Calculated properties

Compound  Symmetry  Theory  Remark  Result
Ta₈MnMo  P1̄  r²SCAN  -  density of states within about 0.4 eV of the Fermi level 0.860 states/eV per atom; highest zone-centre vibration of the computed cell 247.6 cm⁻¹; energy of mixing from Ta4Mo and Ta4Mn in the I4/m structure 7.897 meV/atom
Cs₂K₂Mg₄Bi₃Sb  I4mm  GW (G0W0 from r2SCAN)  -  computed smallest direct gap 1.403 eV
In₆TeS₁₂  R3̄  PET-OMat-S (machine-learned potential)  doubtful: it relaxed to a cell whose proportions differ from the given one's by over 8%  lowest optical phonon at the zone centre (negative if imaginary) 46.12 cm⁻¹
YGaO2Se  P4mm  AM05  -  computed band gap 0.9 eV